Computed values

According to LDA, orthorhombic NiPtW2 (space group Pmm2) has a DOS within ~0.2 eV of E_F of 0.700 states/eV per atom and an average Fermi velocity of 3.699 10⁵ m/s.
At the PBEsol level, monoclinic Ca2N2F (space group C2/c) (-2% biaxial strain in the (001) plane) shows a DOS within ~0.2 eV of E_F of 0.284 states/eV per atom, an elastic strain energy of 4.684 meV per atom and a half-trace of the in-plane stress tensor (compression negative) of -2.598 GPa.